When the (10-10) surface of ZrRuAl (P-62m) (21.0 Å film) is calculated with HSE12s, the computed electronic band gap is 0.0 eV.
When a selenium-on-phosphorus substitution (6-fold site) in Mo₂P₃ (P-6m2) (1 in 21) is calculated with HSE06 (remark: doubtful: it includes the strain energy of another functional's geometry), the substitution energy is 1.9 eV.